Ga2AlSb3 [I-4m2] by r2SCAN+rVV10 → electrons per atom (filled shells, Ga 4s) 1.1, band centre from the valence band top (filled shells, Ga 4s) -6.92 eV, electrons per atom (filled shells, Ga 4p) 2.0, electrons per atom (filled shells, Al 3p) 1.9, electrons per atom (filled shells, Sb 5s) 1.4, band centre from the valence band top (filled shells, Sb 5s) -9.62 eV
Pa2OBr8 [Immm] by r2SCAN+rVV10 → electrons per atom (filled shells, Br 4p) 5.1, band centre from the valence band top (filled shells, Br 4p) -1.27 eV
C6H12K2MnN8O16 [P-1] by r2SCAN+U+rVV10 → electrons per atom (filled shells, K 3p) 6.0, band centre from the valence band top (filled shells, K 3p) -12.03 eV, electrons per atom (filled shells, Mn 3d) 5.2, band centre from the valence band top (filled shells, Mn 3d) -2.32 eV, electrons per atom (filled shells, C 2p) 2.1, band centre from the valence band top (filled shells, C 2p) -5.53 eV
Zr2Ni3Ge [P63/mmc] by r2SCAN → electrons per atom (filled shells, Zr 4d) 3.2, band centre from the Fermi level (filled shells, Zr 4d) -2.59 eV, electrons per atom (filled shells, Ni 3d) 8.8, band centre from the Fermi level (filled shells, Ni 3d) -2.36 eV, electrons per atom (filled shells, Ge 4s) 1.4, band centre from the Fermi level (filled shells, Ge 4s) -9.92 eV
TiGeSi [Cmcm] by r2SCAN → electrons per atom (filled shells, Si 3p) 2.8, band centre from the Fermi level (filled shells, Si 3p) -4.46 eV
V3Zn3C [Fd-3m] by r2SCAN → electrons per atom (filled shells, V 3d) 4.0, band centre from the Fermi level (filled shells, V 3d) -1.98 eV, electrons per atom (filled shells, Zn 3d) 9.9, band centre from the Fermi level (filled shells, Zn 3d) -7.70 eV, electrons per atom (filled shells, C 2p) 3.4, band centre from the Fermi level (filled shells, C 2p) -4.24 eV
Ac5Bi2O10Cl [C2/m] by r2SCAN → electrons per atom (filled shells, Bi 6s) 1.5, band centre from the valence band top (filled shells, Bi 6s) -7.97 eV, electrons per atom (filled shells, Bi 6p) 1.6, band centre from the valence band top (filled shells, Bi 6p) -3.03 eV, electrons per atom (filled shells, Ac 6d) 1.1, band centre from the valence band top (filled shells, Ac 6d) -1.84 eV
NH4Fe(SO4)2 [R3] by r2SCAN+U+rVV10 → electrons per atom (filled shells, S 3p) 1.2, band centre from the valence band top (filled shells, S 3p) -6.09 eV, electrons per atom (filled shells, O 2p) 4.9, band centre from the valence band top (filled shells, O 2p) -2.88 eV
LaRuZn11 [C2/m] by r2SCAN → electrons per atom (filled shells, La 5d) 3.2, band centre from the Fermi level (filled shells, La 5d) -2.25 eV, electrons per atom (filled shells, La 4f) 0.2, band centre from the Fermi level (filled shells, La 4f) -1.69 eV, electrons per atom (filled shells, Ru 4d) 8.0, band centre from the Fermi level (filled shells, Ru 4d) -2.06 eV
LaNbO4 (lanthanum niobate) [I41/a] by r2SCAN → electrons per atom (filled shells, La 5d) 1.1, band centre from the valence band top (filled shells, La 5d) -2.52 eV, electrons per atom (filled shells, La 4f) 0.2, band centre from the valence band top (filled shells, La 4f) -1.56 eV, electrons per atom (filled shells, Nb 4d) 2.6, band centre from the valence band top (filled shells, Nb 4d) -2.99 eV
Hf6FeCo5 [Immm] by r2SCAN → electrons per atom (filled shells, Hf 5d) 3.2, band centre from the Fermi level (filled shells, Hf 5d) -2.54 eV, electrons per atom (filled shells, Fe 3d) 6.9, band centre from the Fermi level (filled shells, Fe 3d) -1.66 eV, electrons per atom (filled shells, Co 3d) 7.8, band centre from the Fermi level (filled shells, Co 3d) -2.42 eV
C4H14F6N2O6P2U2 [P21/c] by r2SCAN+rVV10 → electrons per atom (filled shells, N 2p) 3.1, band centre from the valence band top (filled shells, N 2p) -8.40 eV, electrons per atom (filled shells, H 1s) 0.6, band centre from the valence band top (filled shells, H 1s) -6.88 eV, electrons per atom (filled shells, U 6d) 1.2, band centre from the valence band top (filled shells, U 6d) -6.20 eV